Computed values

Formula	Space group	Case	Functional	Remark	Result
zinc-blende SiGe	F-43m	Co on Si's site, an ordered alloy, charge -2, spin 3/2, about Td symmetry, nucleus: Ge with 4 Si at 2.39 to 2.41 Å, 6.05 Å from the atom with the most spin, mean of 12 alike	r2SCAN on HSE06 geometries	-	N↑ − N↓ in the atom's Voronoi cell 0.013 electrons
gaseous GeH2(GeH3)	-	name: (germyl)dihydridogermanium	binary-encounter-Bethe (BEB) theory on G0W0 levels//ωB97X-D3(BJ)	not checked against measurements	incident electron energy at maximum ionization cross section 54 eV
H/Si(110) (H-capped everywhere but the reacting site)	-	band of the Ge-H stretch of GeH bonded to three Si (one mode per cell) at the reacting site before the step Cl* + H* → HCl(g) (at two top atoms that face each other across a trough (Ge-Cl and Ge-H)), 1.3 nm² surface cell	r2SCAN+rVV10	-	average length of the bonds undergoing the stretching vibration 1.535 angstrom; Cartesian force constant of the bonded pair projected onto the bond axis 15.3 eV/Å²
clean InP(110) slab	-	surface P atom (bonded to 3 In, and to O of the adsorbate; 0.1 Å below the adsorbate-free surface's top heavy atom) beside adsorbed atomic O, coverage 0.68 × 10¹⁴ cm⁻²	r2SCAN ΔSCF on r2SCAN+rVV10 geometries	its lab check passed, but had no case like this	BE(P 2p3/2) relative to E_vac of the surface prior to adsorption (single-line experimental calibration) 134.60 eV; XPS chemical shift of P 2p3/2 from the substrate component 1.28 eV; initial-state contribution to the P 2p3/2 core-level shift relative to the substrate peak 0.86 eV; P 2p3/2 final-state shift vs. the substrate line 0.42 eV
WCl5 adsorbed on Si-terminated tetragonal WSi2(112) precovered with 5.6 I per nm²	-	1.24 nm² cell	rev-vdW-DF2	this method missed its lab check on clean surfaces; the surface itself rearranges; the layer rearranges into a higher form than its reference, and a lower one may exist; the layer has a lower arrangement that the search missed; may include a further rebuilding of the surface	E_ads (negative if bound) -0.54 eV
reaction HfNCl* + H* → HfN* + HCl* on Hf/N-terminated HfN(100)	-	-	optB88-vdW//rev-vdW-DF2	the same calculation in rev-vdW-DF2 missed its lab check; freeing the products takes more than this barrier; the path's real top is probably higher; only an estimate, as no saddle converged; a reactant or product has no intact minimum	activation energy relative to the separately adsorbed reactants 3.03 eV
adsorbate-free Rh(111)	-	C atom (bonded to 3 H and N; one of 3 alike) of intact adsorbed AlH3(NMe3), coverage 1.01 × 10¹⁴ cm⁻²	r2SCAN ΔSCF on r2SCAN+rVV10 geometries	its lab check passed, but had no case like this; partly dissociated, with a bond stretched by over 18%; the hole is probably overscreened in this small cell; a charge-transfer final state, so the main line may lie higher	C 1s binding energy (referenced to the Fermi level, calibrated to one measured line) 287.61 eV
amorphous In-Ga-Zn-O (In:Ga:Zn = 3:2:1)	-	In atom (bonded to 5 O; 3.97 Å from the defect) at interstitial H (charge -1; as a hydroxyl; nearest metals Ga at 2.4 Å, In at 2.8 Å, In at 3.0 Å, In at 3.2 Å and Ga at 3.2 Å)	r2SCAN	not checked against measurements; a learned potential made the glass; it may ionize in a larger cell; metals trap two of the electrons, and in HSE06 such forms are almost never as stable as charge +1; includes a lasting rearrangement of the glass; without the cell's charged background, about 0.2 eV higher per unit of positive charge; with the core hole its sign may differ	ΔE_B(In 1s, initial state) with respect to the pristine-film In average 0.02 eV; In 1s binding energy shift without final-state effects, relative to the same atom in the absence of the defect -0.04 eV
zinc-blende SiC	-	manganese atom occupying a silicon lattice site, 3C polytype, charge 0, spin 3/2, about Cs symmetry, nucleus: Mn with 4 C at 1.97 to 1.99 Å, part of the defect and with the most spin	HSE06	not checked against measurements	C_Q(⁵⁵Mn) -93.2 MHz; nuclear quadrupole coupling asymmetry η 0.24
clean (001) surface of monoclinic ZrO2	-	ordered monolayer of the amine C10H6F17N (R-NH2 → RNH2*, R = 1H,1H,2H,2H-perfluorodecyl)	rev-vdW-DF2	not checked against measurements; the surface may rebuild to a lower form; a small difference, which magnifies errors; at one density or more, includes a rearrangement of the surface	ΔE per added molecule (1.86 → 2.48 molecules/nm², ΔE < 0 favorable) -2.4 eV; ΔE per added molecule (2.48 → 3.73 molecules/nm², ΔE < 0 favorable) -1.9 eV
binding of I⁻ to [Mn(H2O)6]²⁺ in aqueous solution to form [MnI(H2O)5]⁺ and H2O	-	-	PBE0-D3(BJ)/SMD//B3LYP-D4 with no outer waters	the same calculation in ωB97M-V/SMD missed its lab check; the method's mean absolute error on like measurements is 10.0 log units	base-10 logarithm of the binding constant K at 25 °C 4.3
cluster of 3 zinc atoms on the otherwise adsorbate-free (110) face of rutile TiO2	-	most stable cluster geometry obtained, surface reaction not included	PBEsol	the same calculation in r2SCAN+rVV10 missed its lab check; depends on the slab's thickness; the flat form isn't level	binding energy per atom relative to isolated adatoms (positive = bound) 0.71 eV; E_(N−1) + E_1 − E_N (adsorbed clusters and isolated adatom) 1.08 eV; E_form per atom (vs. bulk metal) 0.62 eV; per-atom atomization energy of the supported cluster, to free atoms and the bare surface 0.97 eV